Calculated properties

With ωB97M-V/SMD//B3LYP-D4 with no outer waters, we obtain for the water-solvated [Fe(C6H6NO6)(H2O)2] complex (distorted octahedral, sextet, ligand bound by 1 amine N and 3 carboxyl O; ligand, in any protonation state: nitrilotriacetate) a WBI_min(Fe–O_carboxyl) of 0.34, a max WBI(Fe–O_carboxyl) of 0.35, a Fe–N(amine) Wiberg bond index of 0.24, a smallest WBI between Fe and a coordinated water molecule of 0.19 and a WBI_max(Fe–OH₂) of 0.21.